[r²SCAN+SOC] tetragonal ScSnTe (space group P4/nmm), at 1 gigapascals: atomic volume = 24.9 Å^3/atom
[vdW-DF2] tetragonal Hf₃Rh₂Zr (space group P4/mmm), lattice fixed to that of Hf₃TaRh₂: average DOS within approximately ±0.2 eV of the Fermi level = 0.842 states/eV per atom
[PET-OMAD-S (machine-learned potential)] orthorhombic Ag₂GaSrZn (space group Imm2) (remark: doubtful: it relaxed to a cell whose proportions differ from the given one's by over 8%): atomic volume = 21.1 Å^3/atom
[DFT (r2SCAN)] trigonal Pb₃Si₂Sn₃ (space group P3m1): atomic volume = 33.3 Å^3/atom
[PET-OMAD-S+D3(BJ) (machine-learned potential)] In7P2As3Sb2 (space group R3m) (remark: without LO-TO splitting): ω_max(Γ) = 320 1/cm
[DFT (r2SCAN)] tetragonal diiron arsenide (space group P4/nmm): average DOS within approximately ±0.4 eV of the Fermi level = 0.572 states/eV per atom, spin polarization near the Fermi level = -36.15 %, maximum local spin moment = 2.958 μ_B [experimental value: ordered moment = 1.28 μB (Cu2Sb type, for Fe, site M(I))]
[r²SCAN+D3(BJ)] Pt3Te5Se (space group R3): theoretical band gap E_g = 0.00 eV
[TASK] hexagonal CaKP (space group P6̄2m): theoretical band gap E_g = 1.80 eV
[DFT (r2SCAN)] Ni2Ge (space group P63/mmc), +0.5% biaxial strain in the (11-20) plane: average DOS within approximately ±0.2 eV of the Fermi level = 0.589 states/eV per atom, ΔE vs. the undeformed cell = 0.477 meV atom⁻¹, avg. in-plane stress (+ = tension) = 1.153 GPa
[PBEsol+D3(BJ)] tetragonal LiOPSr₂ (space group P4/mmm) (remark: without LO-TO splitting): ω_max(Γ) = 451 1/cm
[SevenNet-l3i5 (machine-learned potential)] Cr4AlInB4 (space group C2/m): transverse wave speed c_T in a polycrystalline solid = 3.702 km s⁻¹, elastic Debye temperature θ_D = 565.2 K
[DFT-PBEsol] Mg2PAs3 (space group Cmc21) (remark: doubtful): hole effective mass m_h* harmonically averaged over directions = 0.195 m0
[EAM (force field)] cubic AlAuTi (space group F4̄3m) (remark: without LO-TO splitting): ω_max(Γ) = 191 1/cm
[DFT-PBEsol] tetragonal calcium chloride (space group P4₂/mnm) (remark: without LO-TO splitting): ω_max(Γ) = 249 1/cm
[DFT-PBEsol] hexagonal Mg₄O₃Te (space group P6₃mc): hole effective mass m_h* harmonically averaged over directions = 1.003 m0, single-crystal elastic constant C11 = 74.84 GPa, single-crystal elastic constant C12 = 74.62 GPa, single-crystal elastic constant C13 = 54.88 GPa, single-crystal elastic constant C33 = 175.2 GPa, single-crystal elastic constant C44 = 24.04 GPa
[DFT (LDA)] monoclinic MgPb₂Se₄Sn (space group C2/m), at 2 gigapascals: atomic volume = 24.4 Å^3/atom